Ca2Rh3Zn (space group R-3m) | r2SCAN | density of states within about 0.4 eV of the Fermi energy: 0.800 states/eV per atom
PdPtLa2Mg4 (space group No. 38), yttrium replacing lanthanum (next to 10 Mg and 3 Pd), substitution level 1/6 | r2SCAN | lattice parameter a: 8.337 Å | b-axis length: 4.288 Å | cell parameter along the c axis: 10.44 Å | ⟨d⟩ from the doped site to its 13 NNs: 3.345 Å | ΔV/V (per-atom volumes): -1.207 %
Ni2CoFe (space group No. 164), (11-20) face, slab thickness = 3.7 Å | PBEsol | surface energy γ: 2.75 J m⁻²
CaMg2Pd9 (space group P4/mmm), Pt substituting for Pd (site 3 of 4), 1 in 18 | r2SCAN | substitutional energy: -0.26 eV
PtNi2Ge4 (space group R-3m), (10-11) surface, 9.8 Å film | LDA | vacuum work function: 4.89 eV
In3SbS6 (space group No. 11), (0 1 0) face, slab thickness = 5.8 Å | HSE06 | calculated smallest direct gap: 1.555 eV
Ti6Al2C (space group Fm-3m) | SevenNet-l3i5 (machine-learned potential) | volume: 15.7 Å3/atom
Pt5Zn2Al (space group Pbam), (100) surface, 5.4 Å film | HSE06 | vacuum work function: 4.80 eV